In5P4As (R-3m), (11-20) surface, 3.9 Å film
functional: HSE06
remark: doubtful
electron affinity: 4.44 eV

BeP2 (P21/c), (100) surface, 7.9 Å film
functional: r²SCAN
electron affinity: 3.94 eV

Bi6As2SbS11 (P1), close pair
functional: PBEsol
minimum Sb–Sb separation: 2.885 Å

ScAgCuIn intermetallic (F-43m), (110) surface plane, 9.2 Å thick film
functional: r2SCAN+D3(BJ)
average DOS within approximately ±0.2 eV of the Fermi level: 0.531 states/eV per atom

rutile TiO$_{2}$ (P4$_{2}$/mnm), La-for-Ti substitution (LaTi), 25% La-doped
functional: HSE06
remark: doubtful
calculated widest band gap in the vicinity of the Fermi level: 2.580 eV
experimental value: undoped TiO2 (rutile, P42/mnm): band gap 3.0 eV (direct)

La$_{8}$Rh$_{5}$Co intermetallic (I-4), Mn-for-Rh substitution (MnRh) (site 1 of 2), site fraction 1/10
functional: PBEsol
ΔE$_{sub}$: 2.86 eV

La$_{3}$ZnIn$_{2}$ intermetallic (P-3m1), (10-10) surface plane, 9.4 Å thick film
functional: N12
average DOS within approximately ±0.2 eV of the Fermi level: 1.001 states/eV per atom

Ga$_{2}$Al$_{2}$NP$_{3}$ (P3m1), C-for-P substitution (CP) (next to 1 Al and 3 Ga), 16.7% C-doped
functional: r²SCAN
a-axis length: 3.556 Å
c lattice constant: 12.13 Å
mean distance between the dopant and its 4 nearest neighbours: 2.072 Å
relative variation of the volume per atom: -6.558 %

Te3As4 (C2/m), neutral As interstitial, 42-atom cell, As-rich
functional: vdW-DF2
remark: doubtful: it includes the strain energy of another functional's geometry
ΔE$_{f}$: 3.57 eV

ScAgGa intermetallic, (100) film, thickness ≈ 9 Å, indexed as {11-20} in the underlying hexagonal cell, Mg substituted for the outermost Ag
functional: HSE06
calculated energy band gap: 0.00 eV

W$_{3}$Ga intermetallic (Pm-3n)
functional: PBEsol
mean atomic volume: 15.2 A^3/atom

lead tin telluride (PbSn$_{5}$Te$_{6}$) (C2/m)
functional: PBEsol
bulk modulus B: 47 GPa

niobium carbide (Nb$_{2}$C) (P-3m1), (11-20) surface plane, 6.2 Å thick film
functional: r²SCAN
E$_{surf}$: 3.24 J m-2

silver tin antimonide (AgSnSb) (F-43m), (110) surface plane, 11.9 Å thick film
functional: LAK
remark: doubtful
electron work function: 4.31 eV

Hf2Ta5NbC8 (R3m)
functional: MS-B86bl
average DOS within approximately ±0.4 eV of the Fermi level: 0.276 states/eV per atom

lanthanum cobalt antimonide (LaCoSb$_{2}$) (P4/nmm)
functional: HISS
net magnetization: 0.50 μB/atom